DFT results

formula; space group; theory; minimum optical phonon frequency ω_min at the Γ point (imaginary modes negative) [cm^-1]
Cs₂TlVSe₄; I-42m; MACE-MPA-0+D3(BJ) (machine-learned potential); 26.64